First-principles data

Co4NbTi (F-43m, no. 216), Nb(Co)^{0} defect, 24-atom cell, from the pure elements by PBE => formation enthalpy 0.82 eV
In3AlP2Sb2 (Cm, no. 8) by PBE0 => calculated band gap 1.45 eV
(100)-oriented NbTiO4 surface (I-4m2, no. 119), 5.9 Å film by LDA => electronic density of states near the Fermi level (within about 0.2 eV) 0.358 states/eV per atom, maximum spin magnetic moment on a single atom 0.000 μB
Sb2Te3 (R-3m, no. 166), 2D sheet, 2 layers by HSE06 => calculated band gap 0.60 eV [measured: bulk Sb2Te3 (R-3m): band gap 0.3 eV (300 K)]
KHg2, (110) film, about 9 Å thick, with Ag for the outermost Hg by PBEsol => calculated band gap 0.00 eV
Bi3Th5 (P63/mcm, no. 193) by PET-OMat-S (machine-learned potential) (remark: doubtful: the cell is unstable against strain in DFT) => B_0 72 GPa
ordered WGe0.5Si1.5 (Cmmm, no. 65), Nb(W) defect (next to 10 Si), 1 in 8 by r2SCAN => electronic density of states near the Fermi level (within about 0.4 eV) 0.177 states/eV per atom
Hf2NO (R-3m, no. 166) by PBEsol => volume per atom 11.4 Å3/atom
TaNb2MoAs8 (Cm), Al substituting for As (next to 3 Nb and 2 Ta), 6.25% Al by SCAN => electronic density of states near the Fermi level (within about 0.4 eV) 0.275 states/eV per atom
rhombohedral graphite (C) (R-3m), N substituting for C, under -0.75% of biaxial strain in the (0001) plane, 3.12% N by rev-vdW-DF2 => lattice parameter a 2.447 Å, cell parameter along the c axis 9.884 Å, average bond length at the dopant site (3 nearest neighbors) 1.403 Å, change in cell volume per atom -0.763 %
ordered Sn0.5Ge0.25Si0.25 (P3m1, no. 156) by PBEsol => electronic density of states near the Fermi level (within about 0.4 eV) 0.274 states/eV per atom
Janus PtSSe, 2D sheet, 2 layers by PBE+D3(BJ) (remark: doubtful) => ionization energy 5.67 eV